Calculated properties

PtSi₅C₅Sn (P3m1, #156), +2.4% [11̄00] uniaxial strain, lateral dimensions fixed
functional: PET-OMat-S (machine-learned potential)
energy relative to the unstrained structure: 6.802 meV atom⁻¹
uniaxial stress (+ tensile, − compressive): 7.069 GPa

Nb₅N₆ (P6₃/mcm, #193), (0001) biaxial strain, ε_∥ = +3%, ε_⊥ = 0
functional: MACE-MPA-0 (machine-learned potential)
energy relative to the unstrained structure: 41.48 meV atom⁻¹
mean in-plane stress σ_∥ (positive = tensile): 18.21 GPa

Sn₄GeSi₇ (Pm, #6), (001)-plane biaxial strain: -3%
functional: PET-OMAD-S (machine-learned potential)
energy relative to the unstrained structure: 19.50 meV atom⁻¹
mean in-plane stress σ_∥ (positive = tensile): -4.411 GPa

In₂GaAl₂Sb₅ (Cm, #8), (001)-plane biaxial strain: -3%
functional: vdW-DF2
energy relative to the unstrained structure: 13.49 meV atom⁻¹
mean in-plane stress σ_∥ (positive = tensile): -2.084 GPa

beta-Ta (P42/mnm), +0.5% biaxial strain in the (001) plane
functional: EAM (force field)
energy relative to the unstrained structure: 0.958 meV atom⁻¹
mean in-plane stress σ_∥ (positive = tensile): 1.660 GPa

spinel CuCrTiS₄ (Imma, #74), (100)-plane biaxial strain: +1%
functional: MACE-MPA-0 (machine-learned potential)
energy relative to the unstrained structure: 1.827 meV atom⁻¹
mean in-plane stress σ_∥ (positive = tensile): 1.642 GPa

RbAu (Pm3̄m, #221), (001)-plane biaxial strain: -1.5%
functional: r2SCAN
energy relative to the unstrained structure: 1.384 meV atom⁻¹
mean in-plane stress σ_∥ (positive = tensile): -0.397 GPa

MgCd2STe2 (Imm2), +1% biaxial strain in the (100) plane
functional: PBE
energy relative to the unstrained structure: 1.050 meV atom⁻¹
mean in-plane stress σ_∥ (positive = tensile): 0.627 GPa

TiCoNiSi₆ (P3m1, #156), +1% strain applied along the [112̄0] axis
functional: PET-OMat-S (machine-learned potential)
energy relative to the unstrained structure: 0.578 meV atom⁻¹
uniaxial stress (+ tensile, − compressive): 1.304 GPa

GeBr₄ (P4̄3m, #215), (001)-plane biaxial strain: +3%
functional: rev-vdW-DF2
energy relative to the unstrained structure: 1.749 meV atom⁻¹
mean in-plane stress σ_∥ (positive = tensile): 0.275 GPa

BeCl₂ (P3̄m1, #164), -0.8% strain applied along the [11̄00] axis
functional: PBE+D3(BJ)
energy relative to the unstrained structure: 0.312 meV atom⁻¹
uniaxial stress (+ tensile, − compressive): -0.733 GPa

GaN, (112̄0) biaxial strain, ε_∥ = +2.4%, ε_⊥ = 0
functional: WC
remark: doubtful: it includes the strain energy of another functional's geometry
energy relative to the unstrained structure: 36.93 meV atom⁻¹

lonsdaleite Ge, (101̄0)-plane biaxial strain: -1.6%
functional: Tersoff (force field)
energy relative to the unstrained structure: 6.573 meV atom⁻¹
mean in-plane stress σ_∥ (positive = tensile): -2.984 GPa

Hf₃S₄Se₂ (P3̄m1, #164), (0001)-plane biaxial strain: -1%
functional: PBE+D3(BJ)
energy relative to the unstrained structure: 2.190 meV atom⁻¹
mean in-plane stress σ_∥ (positive = tensile): -1.411 GPa

Si₃Ge₂Sn (Imm2, #44), (001)-plane biaxial strain: +2.4%
functional: PET-OMAD-S (machine-learned potential)
energy relative to the unstrained structure: 7.900 meV atom⁻¹
mean in-plane stress σ_∥ (positive = tensile): 2.263 GPa

Ir₂Co₃ (Immm, #71), (001) biaxial strain, ε_∥ = -2.25%, ε_⊥ = 0
functional: CHGNet 0.3.0 (machine-learned potential)
energy relative to the unstrained structure: 22.96 meV atom⁻¹
mean in-plane stress σ_∥ (positive = tensile): -14.08 GPa

GeSi₃C₃Sn (P3m1, #156), (0001) biaxial strain, ε_∥ = +3%, ε_⊥ = 0
functional: PET-OMAD-S (machine-learned potential)
energy relative to the unstrained structure: 22.68 meV atom⁻¹
mean in-plane stress σ_∥ (positive = tensile): 8.225 GPa

Mg2ZnO3 (I4/mmm), +3% shear strain between [001] and [110]
functional: rigid-ion Morse (force field)
energy relative to the unstrained structure: 2.918 meV atom⁻¹
tangential stress: 3.329 GPa

La₂YLuO₆ (Pm, #6), -2% strain applied along the [001] axis
functional: MACE-MPA-0+D3(BJ) (machine-learned potential)
energy relative to the unstrained structure: 1.810 meV atom⁻¹
uniaxial stress (+ tensile, − compressive): -2.071 GPa

KLi2AuO2 (I4mm), +1% uniaxial strain along [110]
functional: PBE
energy relative to the unstrained structure: 0.375 meV atom⁻¹
uniaxial stress (+ tensile, − compressive): 0.797 GPa

Sb₂Se₂Te, 2D sheet, biaxial strain ε_∥ = +0.75%
functional: r2SCAN
remark: doubtful: it includes the strain energy of another functional's geometry
energy relative to the unstrained structure: -1.836 meV atom⁻¹

Heusler LiAg₂In, +1% strain applied along the [111] axis
functional: CHGNet 0.3.0 (machine-learned potential)
energy relative to the unstrained structure: 0.098 meV atom⁻¹
uniaxial stress (+ tensile, − compressive): 0.209 GPa

HfZrTiN3 (P3m1), +3% biaxial strain in the (0001) plane
functional: PBEsol
energy relative to the unstrained structure: 27.15 meV atom⁻¹
mean in-plane stress σ_∥ (positive = tensile): 13.16 GPa

PdAu (R3̄m, #166), (0001)-plane biaxial strain: +2.4%
functional: PBEsol
remark: doubtful
energy relative to the unstrained structure: 13.87 meV atom⁻¹

HfZrS₂Se₂ (P3̄m1, #164), +2% strain applied along the [11̄00] axis
functional: PBE+D3(BJ)
energy relative to the unstrained structure: 3.330 meV atom⁻¹
uniaxial stress (+ tensile, − compressive): 2.366 GPa

w-BN (P63mc), +2% uniaxial strain along [11-20]
functional: PET-OMAD-S (machine-learned potential)
energy relative to the unstrained structure: 6.058 meV atom⁻¹
uniaxial stress (+ tensile, − compressive): 16.18 GPa

ScPb2NbO6 (Pmm2), -1.5% biaxial strain in the (010) plane
functional: SevenNet-l3i5 (machine-learned potential)
energy relative to the unstrained structure: 3.852 meV atom⁻¹
mean in-plane stress σ_∥ (positive = tensile): -2.969 GPa

GeSi₃ (Pmn2₁, #31), (010)-plane biaxial strain: +3%
functional: PBEsol
energy relative to the unstrained structure: 21.79 meV atom⁻¹
mean in-plane stress σ_∥ (positive = tensile): 5.474 GPa

Al₂NP (P3m1, #156), (0001)-plane biaxial strain: +2.4%
functional: r2SCAN
energy relative to the unstrained structure: 12.61 meV atom⁻¹
mean in-plane stress σ_∥ (positive = tensile): 5.561 GPa

NbMn (R3̄m, #166), shear strain of +4.5% between the [11̄00] and [0001] directions
functional: PET-MAD-S 1.6 (machine-learned potential)
energy relative to the unstrained structure: 3.593 meV atom⁻¹
tangential stress: 1.532 GPa

ZrNbN₂ (P4/mmm, #123), (001)-plane biaxial strain: -4.5%
functional: PET-OMat-S (machine-learned potential)
energy relative to the unstrained structure: 104.7 meV atom⁻¹
mean in-plane stress σ_∥ (positive = tensile): -36.60 GPa

Mn₂Fe₂CoNi₃ (P4mm, #99), (001)-plane biaxial strain: +3%
functional: MEAM (force field)
energy relative to the unstrained structure: 13.90 meV atom⁻¹
mean in-plane stress σ_∥ (positive = tensile): 5.778 GPa